First-principles data

gaseous ZrCp(NH2)2, name: diamido(cyclopentadienyl)zirconium by B2GP-PLYP-D3(BJ)//ωB97X-D3(BJ) (remark: not checked against measurements) → VIE 5.60 eV, adiabatic IE 5.56 eV
aqueous conversion of [YCl2(H2O)6]⁺ (dodecahedral, singlet) to [YCl2(H2O)4]⁺ (octahedral, singlet), balanced with H2O(l) by PBE0-D3(BJ)/SMD//B3LYP-D4 with no outer waters (remark: not checked against measurements) → standard Gibbs energy change at 25 °C 5.2 kJ mol⁻¹
Sc(CH3NCH2)(N(CH3)2)* on mixed Al/Sc-terminated Al3Sc(111) by rev-vdW-DF2 → length of the longest C-N bond within the adsorbed species 1.47 Å, length of the longest Sc-C bond within the adsorbed species 2.74 Å, internal C-H bond length of the adsorbate 1.15 Å
the reaction SiH3N(CH3)2* → SiH2N(CH3)2* + H* on Si-terminated CoSi2(111) precovered with 16.1 Si per nm², 1.12 nm² cell by RPBE//rev-vdW-DF2 (remark: the reactant is unbound in this method, so this means little) → E_TS − E_IS, with the adsorbed reactant as initial state 0.46 eV
Ga-Zn-O in the amorphous phase (Ga:Zn at. ratio 1:1), O atom (bonded to 2 Ga and 2 Zn at 1.90 to 2.35 Å), pristine, quenched model 1 by HSE06 on r2SCAN geometries (remark: such values missed their lab check; a learned potential made the glass) → NQCC C_Q for ¹⁷O -3.89 MHz
La-doped monoclinic Hf0.5Zr0.5O2 (P21/c) with La on 6.25% of cation sites and charge-compensating vacancies on 1.56% of O sites, Hf15Zr15La2O63 SQS supercell, one configuration, matched to the polar phase's (111) plane at +1% biaxial strain, own lowest-energy orientation by r²SCAN (remark: not checked against measurements) → shortest lattice parameter of the pseudocubic cell 4.984 Å, second-longest pseudocubic lattice parameter 5.144 Å, longest pseudocubic lattice parameter 5.332 Å
bare amorphous InGaZnO4, surface O atom (bonded to Ga and In, and to Ga of the adsorbate; 0.2 Å below the adsorbate-free surface's top heavy atom) beside reacted GaMe3 (split into C2H6Ga (on O) and CH3 (on Ga)), coverage 0.86 per nm² by r2SCAN+rVV10 (remark: one small patch, and a learned potential made the glass; other products may be lower) → oxygen–gallium bond length 1.85 Å, oxygen–indium bond length 2.08 Å, O–Ga bond length to the adsorbate 1.93 Å
amorphous SiO2 with 4.1 OH per nm², N atom (in a molecule with no bond to the surface; bonded to 2 C and Si; accepting an H bond from O) of intact adsorbed SiH3(NiPr2), coverage 0.69 per nm² by r2SCAN+rVV10 (remark: one small patch, and a learned potential made the glass; the surface is metastable, as it has a lower form; at best metastable, as a reacted form is lower) → minimum bond distance r_min(N–C) 1.49 Å, largest bonded N–C distance 1.50 Å, nitrogen–silicon bond length 1.76 Å, H···A hydrogen-bond length (accepted from O) 1.70 Å, height relative to the topmost heavy atom of the surface before adsorption 1.4 Å
the reaction Ti(N(CH3)2)* → Ti(CH3NCH2)* + H* on Si-terminated C49-TiSi2(021) (axes a < c < b) by rev-vdW-DF2 (remark: the barrier may be too low, as DFT didn't follow the whole path) → TS C···H distance (bond cleavage) 1.79 Å, modulus of the imaginary harmonic frequency of the transition structure on a rigid slab 314 cm^-1, Q_ads^TS (Bader, net) 0.70 e, ZPE correction to E_a,fwd -0.16 eV
CH2F2 on fluorinated α-Al2O3(0001), bridging F density 15.3 × 10¹⁴ cm⁻², non-dissociative adsorption, θ = 0.73 nm⁻² by rev-vdW-DF2//r2SCAN+rVV10 (remark: not checked against measurements) → adsorption energy (negative if bound) -0.15 eV
CuAu-I ordered InGaAs2 (P-4m2), vacancy on the gallium sublattice (VGa), In and Ga in alternate (001) planes (the real alloy is mostly random), charge -3, atom: Ga with 4 As at 2.42 to 2.52 Å, 4.1 Å from the defect by PBEsol ΔSCF on r2SCAN geometries (remark: such values missed their lab check, which had only other elements; one k-point can split like atoms by about 0.3 eV) → ΔE_B(Ga 2p) relative to the perfect crystal -0.75 eV
gas-phase dissociation TiCl3(OtBu) → TiCl3 + OtBu by PBE0-D3(BJ)//ωB97X-D3(BJ) (remark: not checked against measurements) → BDE at 0 K 4.10 eV